{"compound": "LaTa3O9", "space_group": "Pnma", "system": "at 300 K", "method": "r2SCAN", "median τ of heat-carrying phonons along the direction of lowest κ [ps]": 2.4}
{"compound": "monoclinic Pt(NO3)2", "space_group": "P21/c", "system": "at T = 300 K", "method": "r2SCAN+rVV10", "median lifetime of phonons carrying heat along the best-conducting direction [ps]": 11}
{"compound": "MnPO4·H2O", "space_group": "C2/c", "system": "at 300 K", "method": "r2SCAN+U", "κ-weighted median phonon relaxation time [ps]": 6.5}
{"compound": "monoclinic Cu3GeO2(PO4)2", "space_group": "P21/m", "system": "at T = 300 K", "method": "r2SCAN", "κ-weighted median phonon relaxation time [ps]": 6.6}
{"compound": "trigonal RbMo(SO4)2", "space_group": "P-3", "system": "at T = 300 K", "method": "r2SCAN+U", "median τ of heat-carrying phonons along the direction of lowest κ [ps]": 4.7}
{"compound": "triclinic AgNi(SO4)2", "space_group": "P-1", "system": "at T = 300 K", "method": "r2SCAN+U", "median τ of heat-carrying phonons along the direction of lowest κ [ps]": 2.8}
{"compound": "Sr5(PO4)3Cl", "space_group": "P63/m", "system": "at 300 K", "method": "r2SCAN", "κ-weighted median phonon relaxation time [ps]": 5.7}
{"compound": "BaPd(PO4)2", "space_group": "C2/m", "system": "at 300 K", "method": "r2SCAN", "median lifetime of phonons carrying heat along the best-conducting direction [ps]": 1.3}
{"compound": "monoclinic V(SO4)2", "space_group": "C2/m", "system": "at T = 300 K", "method": "r2SCAN+U+rVV10", "median lifetime of phonons carrying heat along the best-conducting direction [ps]": 2.1}
{"compound": "hexagonal Fe2(HPO3)3", "space_group": "P63/m", "system": "at T = 600 K", "method": "r2SCAN+U", "median τ of heat-carrying phonons along the direction of lowest κ [ps]": 10}
{"compound": "monoclinic LiSr2Be(B2O5)(BO3)", "space_group": "P21/c", "system": "at T = 300 K", "method": "r2SCAN", "κ-weighted median phonon relaxation time [ps]": 3.4}
{"compound": "triclinic Cs2Al2O(AsO4)2", "space_group": "P-1", "system": "at T = 300 K", "method": "r2SCAN", "median τ of heat-carrying phonons along the direction of lowest κ [ps]": 5.9}
{"compound": "tetragonal YC2", "space_group": "I4/mmm", "system": "at T = 600 K", "method": "r2SCAN", "median τ of heat-carrying phonons along the direction of lowest κ [ps]": 7.8}
{"compound": "trigonal CsFeMo2O8", "space_group": "P-3", "system": "at T = 300 K", "method": "r2SCAN+U", "median lifetime of phonons carrying heat along the best-conducting direction [ps]": 1.7}
{"compound": "triclinic CsPt(SO4)2", "space_group": "P-1", "system": "at T = 300 K", "method": "r2SCAN", "median lifetime of phonons carrying heat along the best-conducting direction [ps]": 2.8}
{"compound": "orthorhombic RbVO3", "space_group": "Pbcm", "system": "at T = 300 K", "method": "r2SCAN", "median τ of heat-carrying phonons along the direction of lowest κ [ps]": 1.7}
{"compound": "monoclinic Na3Sc(BO3)2", "space_group": "P21/c", "system": "at T = 300 K", "method": "r2SCAN", "median lifetime of phonons carrying heat along the best-conducting direction [ps]": 1.0}
{"compound": "triclinic K2Pd(SO4)2", "space_group": "P-1", "system": "at T = 300 K", "method": "r2SCAN", "median lifetime of phonons carrying heat along the best-conducting direction [ps]": 3.2}
{"compound": "Mg3Si4O10(OH)2", "space_group": "P-1", "system": "at 300 K", "method": "r2SCAN+rVV10", "κ-weighted median phonon relaxation time [ps]": 5.3}
{"compound": "triclinic AgSO4", "space_group": "P-1", "system": "at T = 300 K", "method": "r2SCAN", "κ-weighted median phonon relaxation time [ps]": 6.2}
{"compound": "orthorhombic YbB2O4", "space_group": "Pbcn", "system": "at T = 300 K", "method": "r2SCAN", "median lifetime of phonons carrying heat along the best-conducting direction [ps]": 0.93}
{"compound": "orthorhombic Ca(N3)2", "space_group": "Fddd", "system": "at T = 300 K", "method": "r2SCAN", "κ-weighted median phonon relaxation time [ps]": 2.2}